Computed values

hexagonal TaSi$_2$ (tantalum disilicide) (space group P6$_2$22, hexagonal), freestanding 0.87-nm-diameter nanowire oriented along the [0001] direction, longitudinal transport at 300 K, one 27-atom Ta$_9$Si$_{18}$ unit per period, from projections onto atom-centered spheres / r2SCAN (remark: partly reconstructed from the ideal cut; magnetic here, unlike the bulk, perhaps spuriously) / share of the ballistic conductance (on the undercoordinated atoms): 87.0 %
orthorhombic HfSi$_2$ (hafnium disilicide) (space group Cmcm, orthorhombic), freestanding 0.92-nm-diameter nanowire oriented along the [100] direction, longitudinal transport at 300 K, one 15-atom Hf$_5$Si$_{10}$ unit per period, from projections onto atom-centered spheres / r2SCAN (remark: partly reconstructed from the ideal cut; magnetic here, unlike the bulk, perhaps spuriously; its moments gain little, and may vanish with more k-points) / share of the ballistic conductance (on the undercoordinated atoms): 85.0 %
IrSi (space group Pnma), free-standing 1.33 nm diameter [010] nanowire, 32 atoms per repeat, as Ir16Si16, 300 K, current along the wire, by projection on atomic spheres / r2SCAN / share of the ballistic conductance (on the undercoordinated atoms): 66.0 %
tetragonal CuAl$_2$ (copper dialuminide) (space group I4/mcm, tetragonal), freestanding 1.12-nm-thick (101)-oriented thin film, 18-atomic-layer slab, Al-terminated on both sides, unrelaxed spacing of 0.34 Å to the subsurface Cu layer, ordered Cl adlayer (4.3 atoms/nm²) on the top surface, T = 300 K, transport along [1$\bar{1}$$\bar{1}$], projected onto atomic spheres / r2SCAN / share of the ballistic conductance (on the adsorbed Cl): 1.6 % / share of the ballistic conductance (layer 1 from the top, Al): 2.0 % / share of the ballistic conductance (layer 2 from the top, Cu): 7.7 % / share of the ballistic conductance (layer 3 from the top, Al): 3.9 % / share of the ballistic conductance (layer 4 from the top, Al): 3.7 % / share of the ballistic conductance (layer 5 from the top, Cu): 8.8 %